DFT results

According to r2SCAN meta-GGA, non-polar orthorhombic (Pbcn) Hf0.5Zr0.5O2 with Y on 6.25% of the cation sites and Ta on 6.25% of the cation sites (stress-free, one quasi-random Hf14Zr14Y2Ta2O64 cell) (remark: not checked against measurements) has an energy relative to the polar Pca21 phase of 38.3 meV per formula unit.

At the DFT (PBEsol) level, antipolar orthorhombic (Pbca) HfO2 with Y on 12.5% of the cation sites and compensating vacancies on 3.12% of the O sites, with the dopants filling adjacent cation planes in turn, normal to the polar phase's a axis (stress-free, Hf28Y4O62 cell) (remark: not checked against measurements) shows an energy relative to the polar Pca21 phase of -7.7 meV per formula unit.

At the r2SCAN meta-GGA level, antipolar orthorhombic (Pbca) ZrO2 with Pb on 3.12% of the cation sites and compensating vacancies on 1.56% of the O sites (stress-free, one quasi-random Zr31PbO63 cell) (remark: not checked against measurements) shows an energy relative to the polar Pca21 phase of -6.9 meV per formula unit.

At the HSE06 on r2SCAN+rVV10 geometries level, antipolar orthorhombic (Pbca) HfO2 with Ce on 12.5% of the cation sites, with the dopants clustered on neighbouring sites (stress-free, Hf28Ce4O64 cell) (remark: not checked against measurements) shows an energy relative to the polar Pca21 phase of -6.5 meV per formula unit.

At the HSE06 on r2SCAN+rVV10 geometries level, HfO2 in the monoclinic P21/c phase with Si on 6.25% of cation sites, the dopants occupying adjacent cation planes in turn, planes perpendicular to the polar-phase b axis (stress-free, Hf30Si2O64 cell) (remark: not checked against measurements) shows an energy relative to the polar Pca21 phase of -64.0 meV per formula unit.

According to DFT (PBEsol), antipolar orthorhombic (Pbca) HfO2 with Ca on 6.25% of the cation sites and compensating vacancies on 3.12% of the O sites (stress-free, one quasi-random Hf30Ca2O62 cell) (remark: not checked against measurements) has an energy relative to the polar Pca21 phase of -17.3 meV per formula unit.

According to DFT (PBEsol), non-polar orthorhombic (Pbcn) HfO2 with Al on 6.25% of the cation sites and compensating vacancies on 1.56% of the O sites, with the dopants filling adjacent cation planes in turn, normal to the polar phase's b axis (stress-free, Hf30Al2O63 cell) (remark: not checked against measurements) has an energy relative to the polar Pca21 phase of 44.8 meV per formula unit.

According to DFT (PBEsol), orthorhombic Pbca (antipolar) ZrO2 doped with Sn at a 6.25% cation-site fraction and made O-deficient by uncompensated vacancies on 3.12% of O sites (stress-free, one quasi-random Zr30Sn2O62 cell) (remark: not checked against measurements) has an energy relative to the polar Pca21 phase of -7.0 meV per formula unit.

According to r2SCAN+rVV10, tetragonal (P42/nmc) Hf0.5Zr0.5O2 with Yb on 6.25% of the cation sites and compensating vacancies on 1.56% of the O sites (stress-free, one quasi-random Hf15Zr15Yb2O63 cell) (remark: this method missed its lab check) has an energy relative to the polar Pca21 phase of 21.3 meV per formula unit.

At the r2SCAN+rVV10 level, monoclinic Hf0.5Zr0.5O2, space group P21/c, with Ce substituted on 9.38% of the cation sublattice (stress-free, one quasi-random Zr15Hf14Ce3O64 cell) (remark: not checked against measurements) shows an energy relative to the polar Pca21 phase of -16.3 meV per formula unit.

According to DFT-LDA, antipolar orthorhombic (Pbca) ZrO2 with Sr on 6.25% of the cation sites and compensating vacancies on 3.12% of the O sites, with the dopants filling adjacent cation planes in turn, normal to the polar phase's b axis (stress-free, Zr30Sr2O62 cell) (remark: not checked against measurements) has an energy relative to the polar Pca21 phase of -11.5 meV per formula unit.

At the HSE06 on r2SCAN+rVV10 geometries level, the tetragonal polymorph of HfO2 (P42/nmc) with tin replacing 6.25% of the host cations (stress-free, one quasi-random Hf30Sn2O64 cell) (remark: the same calculation in r2SCAN+rVV10 missed its lab check) shows an energy relative to the polar Pca21 phase of 64.6 meV per formula unit.

At the r2SCAN+rVV10 level, P42/nmc Hf0.5Zr0.5O2 containing 6.25 cation% Sn and non-compensating O vacancies on 3.12% of the O sublattice (stress-free, one quasi-random Hf15Zr15Sn2O62 cell) (remark: this method missed its lab check) shows an energy relative to the polar Pca21 phase of 29.1 meV per formula unit.

At the r2SCAN+rVV10 level, antipolar orthorhombic HfO2 (space group Pbca) in which lanthanum and scandium substitute for 3.12% and 3.12% of the cations, respectively, and 1.56% of the oxygen sites are left empty to compensate (stress-free, one quasi-random Hf30LaScO63 cell) (remark: not checked against measurements) shows an energy relative to the polar Pca21 phase of -18.2 meV per formula unit.

At the r2SCAN meta-GGA level, antipolar orthorhombic (Pbca) ZrO2 with Sn on 25% of the cation sites (stress-free, one quasi-random Zr24Sn8O64 cell) (remark: not checked against measurements) shows an energy relative to the polar Pca21 phase of 10.6 meV per formula unit.

According to HSE06 on r2SCAN+rVV10 geometries, P21/c-phase Hf0.5Zr0.5O2 doped with vanadium (12.5% of cation sites), charge-balanced by cation vacancies (3.12% of cation sites) (stress-free, one quasi-random Zr14Hf13V4O64 cell) (remark: not checked against measurements) has an energy relative to the polar Pca21 phase of -76.0 meV per formula unit.